Computed values

We ran r2SCAN+rVV10 on a Cl atom (in CH3AlCl; bonded to Al, and to Cu of the surface) of reacted AlMe2Cl (split into CH3AlCl (on Cu and O) and CH3O (with O from the slab, with no bond to the surface)) on bare Cu2O(111) (coverage 0.81 per nm²) (remark: another termination may be more stable; the surface is metastable, as it has a lower form; other products may be lower) and found that its Cl-Al bond distance is 2.30 Å, its interatomic distance of the Cl-Cu bond (adsorbate to substrate) is 2.20 Å and its vertical position with respect to the top non-H surface atom prior to adsorption is 1.5 Å.
When a pair made of a substitutional Si impurity at the Hf site and a substitutional Y impurity at the Hf site in o-hafnium oxide in No. 29 (charge 0, spin 1/2, about C1 symmetry, nucleus: O with 1 Si at 1.71 Å and 3 Hf at 2.28 to 2.72 Å, 2.53 Å from the atom with the most spin) is calculated with HSE06 (remark: a lower, rearranged state exists; the electron may be partly the host's own), the ¹⁷O A-tensor eigenvalue of smallest magnitude is -1.03 MHz, the ¹⁷O A-tensor eigenvalue of intermediate magnitude is -1.11 MHz, the oxygen-17 hyperfine interaction tensor eigenvalue farthest from zero is -15.9 MHz and the A_iso^core(¹⁷O) is 3.89 MHz.
We ran HSE06 on defect complex of an oxygen vacancy and an added hydrogen atom near the a-HfO2/a-SiO2 heterointerface (2.0 Å into the a-HfO2 from interface 1) (remark: one site in one model) and found that its total spin magnetic moment (q = -3) is 0.00 μ_B, its minimum bond length at the H atom (H–Hf bond), charge state -3 is 1.879 Å and its net atomic charge on the H atom from IAO population analysis, charge state -3 is -0.19 e.
We ran r2SCAN+rVV10 on a Zr atom (in C6H16N2Zr; bonded to 2 N, and to 2 O of the surface) of the adsorbed product of the step O-H* + O-Zr(NEtMe)3* → (O)2Zr(NEtMe)2* + HNEtMe (earlier: Zr(NEtMe)4 binds at O-H and loses NEtMe as HNEtMe) on non-crystalline SiO2 carrying 4.1 OH per nm² of surface (coverage = 0.69/nm2) (remark: one small patch, and a learned potential made the glass; the surface is metastable, as it has a lower form; the product may have lower forms) and found that its distance from Zr to its nearest bonded N neighbour is 2.00 Å, its largest bond length d(Zr–N) is 2.01 Å, its min. Zr-O bond length (to surface) is 2.03 Å, its max. Zr-O bond length (adsorbate-substrate) is 2.07 Å and its vertical position with respect to the top non-H surface atom prior to adsorption is 0.1 Å.
We ran ωB97M-V/SMD//B3LYP-D4 on the wet chemical oxidation of the In-As bond in InAs (cluster model In(OH)2(H2O)-AsH2) by aqueous H2O2 (microsolvated by 2 additional H2O, c(etchant) = 1 mol/L, oxidation in multiple steps) (remark: this method missed its lab check; the change with temperature is unreliable; probably too high, as this functional overestimates saddles with a long O-O bond; the metal has fewer neighbors than in many solids, so may react far more easily than its film; the metal may hold too few waters; ωB97M-V's barriers on metals are below measured ones) and found that its overall free-energy barrier ΔG‡ (80 °C, largest climb from the reactants or any earlier minimum) is 126.1 kJ mol⁻¹ and its common logarithm of the transition-state theory (TST) rate per bond per second in 1 molar etchant at 80 °C is -5.8.
When one H atom on free-standing monolayer 1H-MoS2 with one S vacancy in the upper face (where it lands from above) is calculated with r2SCAN+rVV10, the perpendicular height above the median plane of the sheet is 0.93 Å, the atoms-in-molecules (Bader) charge of the hydrogen atom is -0.40 e, the magnetic moment in the PAW sphere of H is 0.01 μ_B, the closest H···Mo contact distance between guest and sheet is 2.00 Å, the maximum displacement magnitude u_max among sheet atoms is 0.08 Å and the net spin magnetisation is 1 μ_B.
We ran HSE06 on Rh on Ga's site in wurtzite GaN in P63mc (charge 0, spin 1, about C3v symmetry, nucleus: N with 4 Ga at 1.94 to 1.95 Å, 4.93 Å from the atom with the most spin, mean of 6 alike) and found that its ¹⁴N A-tensor eigenvalue of smallest magnitude is 1.55 MHz, its intermediate-magnitude principal value of the ¹⁴N hyperfine tensor is 1.56 MHz, its principal ¹⁴N hyperfine coupling constant of largest magnitude is 2.50 MHz and its core-polarization contribution to the ¹⁴N isotropic hyperfine coupling constant is -0.25 MHz.
We ran PBE0-D3(BJ)/SMD//B3LYP-D4 with 12 explicit outer waters on the conversion of [TeO(C2O4)(OH)3]⁻ and C2H2O4 into [TeO(C2HO4)2(OH)3]⁻ in water (ligand, in any protonation state: oxalate) (remark: not checked against measurements, and ωB97M-V/SMD's mean absolute error on binding constants is 2.5 log units) and found that its decadic logarithm of K_eq at 25 °C is -8.4.